Simulation summary

PBEsol + Boltzmann transport with a constant mean free path predicts that GeIrTi (space group Pnma) (r2SCAN-optimized geometry with lattice parameters b < a < c) (remark: the same calculation in r2SCAN missed its lab check) has an ordinary Hall coefficient R0 at 295 K in a weak field parallel to a (negative for electron-like carriers) of -1.39 ×10⁻¹⁰ m³/C, an ordinary low-field Hall coefficient RH for B ∥ b at 295 K (negative for electrons) of 0.310 ×10⁻¹⁰ m³/C, an ordinary weak-field Hall coefficient at 295 K with the field along the c axis (negative for electron-like carriers) of -0.731 ×10⁻¹⁰ m³/C and an ordinary RH at 295 K (low-field limit, directional average, negative if electron-like) of -0.604 ×10⁻¹⁰ m³/C.

HSE06 + Boltzmann transport with a constant relaxation time gives CsCl-type HgLu (r2SCAN-relaxed structure) (remark: the same calculation in r2SCAN missed its lab check on Hall coefficients for a constant mean free path) an ordinary RH (295 K, B → 0) of 0.533 ×10⁻¹⁰ m³/C.

PBEsol + Boltzmann transport with a constant relaxation time predicts that MgIn (space group P4/mmm) (r2SCAN structure) (remark: the same calculation in r2SCAN missed its lab check on Hall coefficients for a constant mean free path; the mean Hall coefficient's sign depends on the scattering that is assumed) has an ordinary Hall coefficient R0 at 295 K in a weak field parallel to a (negative for electron-like carriers) of -0.280 ×10⁻¹⁰ m³/C, an ordinary weak-field Hall coefficient at 295 K with the field along the c axis (negative for electron-like carriers) of -0.062 ×10⁻¹⁰ m³/C and an ordinary RH at 295 K (low-field limit, directional average, negative if electron-like) of -0.207 ×10⁻¹⁰ m³/C.

r2SCAN + Boltzmann transport with a constant mean free path predicts that InLa2Rh2 (space group P4/mbm) (r2SCAN-relaxed structure) (remark: this method missed its lab check) has an ordinary Hall coefficient R0 at 295 K in a weak field parallel to a (negative for electron-like carriers) of -2.34 ×10⁻¹⁰ m³/C, an ordinary weak-field Hall coefficient at 295 K with the field along the c axis (negative for electron-like carriers) of -7.24 ×10⁻¹⁰ m³/C and an ordinary RH at 295 K (low-field limit, directional average, negative if electron-like) of -3.98 ×10⁻¹⁰ m³/C.

r2SCAN + spin-orbit coupling + Boltzmann transport with a constant mean free path predicts that Ag16Ca6N (space group Im-3m) (r2SCAN-relaxed structure) (remark: the same calculation in r2SCAN missed its lab check; the mean Hall coefficient's sign depends on the scattering that is assumed) has an ordinary RH (295 K, B → 0) of 11.9 ×10⁻¹⁰ m³/C.

LAK + Boltzmann transport with a constant mean free path gives B2 AlRu (space group Pm-3m) (r2SCAN-relaxed structure) (remark: the same calculation in r2SCAN missed its lab check) an ordinary RH (295 K, B → 0) of 1.42 ×10⁻¹⁰ m³/C.

LAK + Boltzmann transport with a constant mean free path predicts that Co2Ga7Mg3 (space group C2/c) (relaxed using the r2SCAN functional, a the shortest axis and b the longest) (remark: the same calculation in r2SCAN missed its lab check; so anisotropic that a polycrystal's value can lie far from the mean) has an ordinary RH at 295 K (low-field limit, directional average, negative if electron-like) of 1.52 ×10⁻¹⁰ m³/C.

LAK + Boltzmann transport with a constant mean free path predicts that Ba2Mg17 (space group R-3m) (r2SCAN-relaxed structure) (remark: the same calculation in r2SCAN missed its lab check) has an ordinary Hall coefficient R0 at 295 K in a weak field parallel to a (negative for electron-like carriers) of 3.80 ×10⁻¹⁰ m³/C, an ordinary weak-field Hall coefficient at 295 K with the field along the c axis (negative for electron-like carriers) of 3.38 ×10⁻¹⁰ m³/C and an ordinary RH at 295 K (low-field limit, directional average, negative if electron-like) of 3.66 ×10⁻¹⁰ m³/C.

r2SCAN + Boltzmann transport with a constant mean free path gives In3Sr (space group P63/mmc) (r2SCAN-relaxed structure) (remark: this method missed its lab check) an ordinary Hall coefficient R0 at 295 K in a weak field parallel to a (negative for electron-like carriers) of 1.98 ×10⁻¹⁰ m³/C, an ordinary weak-field Hall coefficient at 295 K with the field along the c axis (negative for electron-like carriers) of 7.57 ×10⁻¹⁰ m³/C and an ordinary RH at 295 K (low-field limit, directional average, negative if electron-like) of 3.84 ×10⁻¹⁰ m³/C.

r2SCAN + spin-orbit coupling + Boltzmann transport with a constant mean free path gives rammelsbergite (As2Ni) (r²SCAN meta-GGA geometry, axes labelled b, a, c from longest to shortest) (remark: the same calculation in r2SCAN missed its lab check; the mean Hall coefficient's sign depends on the scattering that is assumed) an ordinary Hall coefficient R0 at 295 K in a weak field parallel to a (negative for electron-like carriers) of -0.946 ×10⁻¹⁰ m³/C, an ordinary low-field Hall coefficient RH for B ∥ b at 295 K (negative for electrons) of -0.939 ×10⁻¹⁰ m³/C, an ordinary weak-field Hall coefficient at 295 K with the field along the c axis (negative for electron-like carriers) of -5.08 ×10⁻¹⁰ m³/C and an ordinary RH at 295 K (low-field limit, directional average, negative if electron-like) of -2.32 ×10⁻¹⁰ m³/C.

PBEsol + Boltzmann transport with a constant mean free path predicts that Sc5Si3 (space group P63/mcm) (r2SCAN-relaxed structure) (remark: the same calculation in r2SCAN missed its lab check) has an ordinary Hall coefficient R0 at 295 K in a weak field parallel to a (negative for electron-like carriers) of -4.05 ×10⁻¹⁰ m³/C, an ordinary weak-field Hall coefficient at 295 K with the field along the c axis (negative for electron-like carriers) of -9.38 ×10⁻¹⁰ m³/C and an ordinary RH at 295 K (low-field limit, directional average, negative if electron-like) of -5.83 ×10⁻¹⁰ m³/C.

r2SCAN + Boltzmann transport with a constant relaxation time predicts that Bi2Pt (space group P31m) (r2SCAN-relaxed structure) (remark: this method missed its lab check on Hall coefficients for a constant mean free path; without dispersion, so weakly bound layers or chains may lie too far apart) has an ordinary Hall coefficient R0 at 295 K in a weak field parallel to a (negative for electron-like carriers) of 2.94 ×10⁻¹⁰ m³/C, an ordinary weak-field Hall coefficient at 295 K with the field along the c axis (negative for electron-like carriers) of 7.42 ×10⁻¹⁰ m³/C and an ordinary RH at 295 K (low-field limit, directional average, negative if electron-like) of 4.43 ×10⁻¹⁰ m³/C.

r2SCAN + Boltzmann transport with a constant relaxation time predicts that Ge3Ni5 (space group C2/c) (DFT structure at the r2SCAN level, a axis longest and c shortest) (remark: this method missed its lab check on Hall coefficients for a constant mean free path) has an ordinary RH at 295 K (low-field limit, directional average, negative if electron-like) of 0.616 ×10⁻¹⁰ m³/C.

PBEsol + Boltzmann transport with a constant mean free path predicts that full-Heusler Pd2SnY (r2SCAN-relaxed structure) (remark: the same calculation in r2SCAN missed its lab check; the lattice has imaginary phonons at 295 K in one or more functionals) has an ordinary RH (295 K, B → 0) of 3.11 ×10⁻¹⁰ m³/C.

LAK + Boltzmann transport with a constant mean free path predicts that Bi2GaLa (space group P6/mmm) (r2SCAN-relaxed structure) (remark: the same calculation in r2SCAN missed its lab check; without dispersion, so weakly bound layers or chains may lie too far apart; a component's sign depends on the scattering that is assumed; so anisotropic that a polycrystal's value can lie far from the mean) has an ordinary Hall coefficient R0 at 295 K in a weak field parallel to a (negative for electron-like carriers) of 2.20 ×10⁻¹⁰ m³/C, an ordinary weak-field Hall coefficient at 295 K with the field along the c axis (negative for electron-like carriers) of 22.6 ×10⁻¹⁰ m³/C and an ordinary RH at 295 K (low-field limit, directional average, negative if electron-like) of 8.99 ×10⁻¹⁰ m³/C.

PBEsol + Boltzmann transport with a constant mean free path predicts that CaHgSn (space group P63mc) (r2SCAN-relaxed structure) (remark: the same calculation in r2SCAN missed its lab check; a component's sign depends on the scattering that is assumed; so anisotropic that a polycrystal's value can lie far from the mean) has an ordinary Hall coefficient R0 at 295 K in a weak field parallel to a (negative for electron-like carriers) of -39.3 ×10⁻¹⁰ m³/C, an ordinary weak-field Hall coefficient at 295 K with the field along the c axis (negative for electron-like carriers) of -32.9 ×10⁻¹⁰ m³/C and an ordinary RH at 295 K (low-field limit, directional average, negative if electron-like) of -37.2 ×10⁻¹⁰ m³/C.

r2SCAN + Boltzmann transport with a constant mean free path gives InPtY (space group P-62m) (r2SCAN-relaxed structure) (remark: this method missed its lab check; so anisotropic that a polycrystal's value can lie far from the mean) an ordinary Hall coefficient R0 at 295 K in a weak field parallel to a (negative for electron-like carriers) of 2.44 ×10⁻¹⁰ m³/C, an ordinary weak-field Hall coefficient at 295 K with the field along the c axis (negative for electron-like carriers) of 9.91 ×10⁻¹⁰ m³/C and an ordinary RH at 295 K (low-field limit, directional average, negative if electron-like) of 4.93 ×10⁻¹⁰ m³/C.

r2SCAN + Boltzmann transport with a constant relaxation time gives La7Ni16 (space group I-42m) (r2SCAN-relaxed structure) (remark: this method missed its lab check on Hall coefficients for a constant mean free path) an ordinary Hall coefficient R0 at 295 K in a weak field parallel to a (negative for electron-like carriers) of 8.54 ×10⁻¹⁰ m³/C, an ordinary weak-field Hall coefficient at 295 K with the field along the c axis (negative for electron-like carriers) of 1.86 ×10⁻¹⁰ m³/C and an ordinary RH at 295 K (low-field limit, directional average, negative if electron-like) of 6.32 ×10⁻¹⁰ m³/C.

r2SCAN + spin-orbit coupling + Boltzmann transport with a constant mean free path gives Ge3LiSr2 (space group Fddd) (r2SCAN-relaxed structure, a < b < c) (remark: the same calculation in r2SCAN missed its lab check; its Fermi surface is small, so slight doping could change this greatly; so anisotropic that a polycrystal's value can lie far from the mean) an ordinary Hall coefficient R0 at 295 K in a weak field parallel to a (negative for electron-like carriers) of 128 ×10⁻¹⁰ m³/C, an ordinary low-field Hall coefficient RH for B ∥ b at 295 K (negative for electrons) of 71.4 ×10⁻¹⁰ m³/C, an ordinary weak-field Hall coefficient at 295 K with the field along the c axis (negative for electron-like carriers) of -136 ×10⁻¹⁰ m³/C and an ordinary RH at 295 K (low-field limit, directional average, negative if electron-like) of 21.3 ×10⁻¹⁰ m³/C.

LAK + Boltzmann transport with a constant relaxation time gives FeB-type TiSi (space group Pnma) (r2SCAN structure, axes b < c < a) (remark: the same calculation in r2SCAN missed its lab check on Hall coefficients for a constant mean free path; a component's sign depends on the scattering that is assumed) an ordinary Hall coefficient R0 at 295 K in a weak field parallel to a (negative for electron-like carriers) of -12.0 ×10⁻¹⁰ m³/C, an ordinary low-field Hall coefficient RH for B ∥ b at 295 K (negative for electrons) of -26.6 ×10⁻¹⁰ m³/C, an ordinary weak-field Hall coefficient at 295 K with the field along the c axis (negative for electron-like carriers) of -4.79 ×10⁻¹⁰ m³/C and an ordinary RH at 295 K (low-field limit, directional average, negative if electron-like) of -14.5 ×10⁻¹⁰ m³/C.

PBEsol + Boltzmann transport with a constant mean free path predicts that YRh3Si2 (space group Imma) (r2SCAN structure, axes c < a < b) (remark: the same calculation in r2SCAN missed its lab check; a component's sign depends on the scattering that is assumed; so anisotropic that a polycrystal's value can lie far from the mean) has an ordinary Hall coefficient R0 at 295 K in a weak field parallel to a (negative for electron-like carriers) of -3.02 ×10⁻¹⁰ m³/C, an ordinary low-field Hall coefficient RH for B ∥ b at 295 K (negative for electrons) of 23.1 ×10⁻¹⁰ m³/C, an ordinary weak-field Hall coefficient at 295 K with the field along the c axis (negative for electron-like carriers) of 26.8 ×10⁻¹⁰ m³/C and an ordinary RH at 295 K (low-field limit, directional average, negative if electron-like) of 15.6 ×10⁻¹⁰ m³/C.

PBEsol + Boltzmann transport with a constant relaxation time gives rock-salt SY (space group Fm-3m) (r2SCAN-relaxed structure) (remark: the same calculation in r2SCAN missed its lab check on Hall coefficients for a constant mean free path) an ordinary RH (295 K, B → 0) of -2.20 ×10⁻¹⁰ m³/C.

PBEsol + Boltzmann transport with a constant relaxation time gives L12 AgPt3 (r2SCAN-relaxed structure) (remark: the same calculation in r2SCAN missed its lab check on Hall coefficients for a constant mean free path) an ordinary RH (295 K, B → 0) of -1.33 ×10⁻¹⁰ m³/C.

PBEsol + Boltzmann transport with a constant mean free path predicts that γ-CuTi-type AgZr (r2SCAN-relaxed structure) (remark: the same calculation in r2SCAN missed its lab check; a component's sign depends on the scattering that is assumed) has an ordinary Hall coefficient R0 at 295 K in a weak field parallel to a (negative for electron-like carriers) of 1.62 ×10⁻¹⁰ m³/C, an ordinary weak-field Hall coefficient at 295 K with the field along the c axis (negative for electron-like carriers) of -0.652 ×10⁻¹⁰ m³/C and an ordinary RH at 295 K (low-field limit, directional average, negative if electron-like) of 0.864 ×10⁻¹⁰ m³/C.

LAK + Boltzmann transport with a constant mean free path predicts that BeHfSi (space group P63/mmc) (r2SCAN-relaxed structure) (remark: the same calculation in r2SCAN missed its lab check; a component's sign depends on the scattering that is assumed) has an ordinary Hall coefficient R0 at 295 K in a weak field parallel to a (negative for electron-like carriers) of 2.99 ×10⁻¹⁰ m³/C, an ordinary weak-field Hall coefficient at 295 K with the field along the c axis (negative for electron-like carriers) of -19.6 ×10⁻¹⁰ m³/C and an ordinary RH at 295 K (low-field limit, directional average, negative if electron-like) of -4.53 ×10⁻¹⁰ m³/C.

PBEsol + Boltzmann transport with a constant relaxation time gives Ni2ZrSn (space group Fm-3m) (r2SCAN structure) (remark: the same calculation in r2SCAN missed its lab check on Hall coefficients for a constant mean free path) an ordinary RH (295 K, B → 0) of 1.77 ×10⁻¹⁰ m³/C.

r2SCAN + Boltzmann transport with a constant relaxation time gives CNb2S MAX phase (space group P63/mmc) (r2SCAN-relaxed structure) (remark: this method missed its lab check on Hall coefficients for a constant mean free path; a component's sign depends on the scattering that is assumed; so anisotropic that a polycrystal's value can lie far from the mean) an ordinary Hall coefficient R0 at 295 K in a weak field parallel to a (negative for electron-like carriers) of 0.415 ×10⁻¹⁰ m³/C, an ordinary weak-field Hall coefficient at 295 K with the field along the c axis (negative for electron-like carriers) of 1.34 ×10⁻¹⁰ m³/C and an ordinary RH at 295 K (low-field limit, directional average, negative if electron-like) of 0.724 ×10⁻¹⁰ m³/C.

r2SCAN + Boltzmann transport with a constant mean free path gives B2Mo5Si T2 phase (r2SCAN-relaxed structure) (remark: this method missed its lab check; the bands' parts of the mean Hall coefficient nearly cancel, so unequal scattering could change even its sign) an ordinary Hall coefficient R0 at 295 K in a weak field parallel to a (negative for electron-like carriers) of -0.385 ×10⁻¹⁰ m³/C, an ordinary weak-field Hall coefficient at 295 K with the field along the c axis (negative for electron-like carriers) of -0.653 ×10⁻¹⁰ m³/C and an ordinary RH at 295 K (low-field limit, directional average, negative if electron-like) of -0.474 ×10⁻¹⁰ m³/C.

HSE06 + Boltzmann transport with a constant relaxation time gives α-ThSi2-type LaGe2 (space group I41/amd) (r2SCAN structure) (remark: the same calculation in r2SCAN missed its lab check on Hall coefficients for a constant mean free path) an ordinary Hall coefficient R0 at 295 K in a weak field parallel to a (negative for electron-like carriers) of -2.65 ×10⁻¹⁰ m³/C, an ordinary weak-field Hall coefficient at 295 K with the field along the c axis (negative for electron-like carriers) of -9.53 ×10⁻¹⁰ m³/C and an ordinary RH at 295 K (low-field limit, directional average, negative if electron-like) of -4.94 ×10⁻¹⁰ m³/C.

r2SCAN + Boltzmann transport with a constant relaxation time gives CrB-type SiSr (r²SCAN meta-GGA geometry, axes labelled b, a, c from longest to shortest) (remark: this method missed its lab check on Hall coefficients for a constant mean free path; the mean Hall coefficient's sign depends on the scattering that is assumed; so anisotropic that a polycrystal's value can lie far from the mean) an ordinary Hall coefficient R0 at 295 K in a weak field parallel to a (negative for electron-like carriers) of -12.6 ×10⁻¹⁰ m³/C, an ordinary low-field Hall coefficient RH for B ∥ b at 295 K (negative for electrons) of 32.7 ×10⁻¹⁰ m³/C, an ordinary weak-field Hall coefficient at 295 K with the field along the c axis (negative for electron-like carriers) of 7.11 ×10⁻¹⁰ m³/C and an ordinary RH at 295 K (low-field limit, directional average, negative if electron-like) of 9.06 ×10⁻¹⁰ m³/C.

HSE06 + Boltzmann transport with a constant relaxation time gives Au2SnY2 (space group P42/mnm) (r2SCAN-relaxed structure) (remark: the same calculation in r2SCAN missed its lab check on Hall coefficients for a constant mean free path; so anisotropic that a polycrystal's value can lie far from the mean) an ordinary Hall coefficient R0 at 295 K in a weak field parallel to a (negative for electron-like carriers) of -3.18 ×10⁻¹⁰ m³/C, an ordinary weak-field Hall coefficient at 295 K with the field along the c axis (negative for electron-like carriers) of 5.55 ×10⁻¹⁰ m³/C and an ordinary RH at 295 K (low-field limit, directional average, negative if electron-like) of -0.274 ×10⁻¹⁰ m³/C.

LAK + Boltzmann transport with a constant relaxation time gives Pt5P2 (space group C2/c) (r2SCAN structure, axes b < c < a) (remark: the same calculation in r2SCAN missed its lab check on Hall coefficients for a constant mean free path; a component's sign depends on the scattering that is assumed) an ordinary RH at 295 K (low-field limit, directional average, negative if electron-like) of 1.63 ×10⁻¹⁰ m³/C.